Si5C4Ge (space group R3m); GFN1-xTB (tight binding); V/N 13.7 Å3/atom